* the gas-phase dissociative electron attachment e⁻ + Zr(NMe2)4 → Zr(NMe2)3⁻ + NMe2: B2GP-PLYP-D3(BJ)//ωB97X-D3(BJ) (remark: not checked against measurements) thermochemical threshold at 0 K 3.67 eV
* intermediate in the aqueous cleavage of the B-F bond of [B(OH)F2-F]⁻ by OH⁻, 3 further explicit waters, etchant at 1 mol/L, dissociative path; at this point: with the bond broken and nothing in its place: B3LYP-D4/C-PCM (remark: continuum solvation is poor at so high a charge) d(B–F) for the bond to the leaving group 5.185 angstrom
* clean TiN(100), reaction NMe3 → C3H8N* + H* (by C-H scission, with the H going to the surface's N; NMe3 = trimethylamine), slab cell with a surface area of 1.16 nm²: optB88-vdW//r2SCAN+rVV10 (remark: r2SCAN+rVV10 missed its lab check on barriers) ΔE‡ (from the adsorbed state) 1.55 eV, TS energy relative to separated reactants 0.45 eV
* Σ11 (554)/(-1-18)[1-10] asymmetric tilt grain boundary in bcc Mo: r2SCAN + Landauer transport (remark: this method missed its lab check; may not be converged) areal resistance 1.09 fΩ m², mean probability of electron backscattering into the (554) grain for incidence from that grain 56.7 %, mean probability of electron backscattering into the (-1-18) grain for incidence from that grain 57.7 %, Landauer conductance per unit cross-sectional area 0.5234 ×10¹⁵ S/m²
* gaseous As(SiMe3)Cl2, name: dichloro(trimethylsilyl)arsine: PBE0-D3(BJ)//ωB97X-D3(BJ) (remark: not checked against measurements) first vertical ionization energy 8.61 eV, adiabatic IE 8.11 eV, adiabatic electron affinity (AEA) 1.63 eV, anion vertical detachment energy 3.50 eV
* Ga2Se3 monolayer in the α-In2Se3 structural family, at -4% biaxial strain, uniform polarization reversal at fixed lattice, starting with the fourfold metal below and sixfold above, s is the path length over all atoms: r2SCAN+rVV10 (remark: not checked against measurements) electrostatic potential difference Δφ at reaction coordinate s = 2.01 Å, vacuum above minus below -0.22 V, electrostatic potential difference Δφ at reaction coordinate s = 2.23 Å, vacuum above minus below 0.00 V
* a-InGaZnO4, Zn atom (bonded to 5 O; 2.93 Å from the defect) at an O vacancy (charge 0; the missing O was bonded to 1 In and 2 Ga; nearest metals Ga at 1.6 Å, Ga at 1.8 Å, In at 2.3 Å, Zn at 2.9 Å and Zn at 3.0 Å): HSE06 on r2SCAN geometries (remark: such values missed their lab check; a learned potential made the glass) ⁶⁷Zn C_Q -15.4 MHz
* pre-reaction complex of the gas-phase oxidative addition Ru(C6H6) + CH3CH2I → Ru(C2H5)(C6H6)I, in the S = 1 spin state: PW6B95-D3(BJ)//ωB97X-D3(BJ) (ωB97X-V for some structures) (remark: not checked against measurements) ΔH(298 K) relative to separated reactants -89.3 kJ/mol
* Te-doped polar orthorhombic HfO2 (Pca2₁) with Te on 3.12% of cation sites, unstressed, disorder represented by a single Hf31TeO64 quasirandom cell: r2SCAN (remark: not checked against measurements) Hill bulk modulus, B_H 217 GPa, modulus of rigidity (Hill average) 116 GPa
* the gas-phase dissociative ionization e⁻ + Htriaz → (CH3)2CHNNNH⁺ + iPr + 2 e⁻, parent molecule: 1,3-diisopropyltriazene: B2GP-PLYP-D3(BJ)//ωB97X-D3(BJ) (remark: this method's mean absolute error is over its lab check's limit) thermochemical threshold at 0 K 10.14 eV
* zinc-blende Ge0.5Si0.5, Fe interstitial, ordered structure, neutral charge state, 2 unpaired electrons: PBEsol (remark: from a small supercell, whose images affect the defect strongly) isotropic on-site force constant of Fe 4.5 eV/Å²
* hydroxylated monoclinic ZrO2(-111) facet bearing 4.5 bridging OH groups per square nanometer, reaction MoCl5 → MoCl4* + Cl* at a full inhibitor layer of bis(dimethylamino)dimethylsilane (bound by SiMe2(NMe2)2 + H* → SiC4H12N* + C2H7N; 2.3 per nm²), less one molecule per cell,, 1.33 nm² slab cell, gas phase at 10 Pa: transition-state theory on ωB97M-V//r2SCAN+rVV10 (remark: not checked against measurements; from a constrained structure, not a true saddle; with estimated vibrations) Arrhenius activation energy of the reaction from the adsorbed state at 400 °C 1.08 eV, common logarithm of the forward reaction rate coefficient (per second, from the adsorbed state) at 400 °C 5.5, base-10 logarithm of the per-site forward rate in s⁻¹ at 400 °C, assuming no reverse reaction 4.1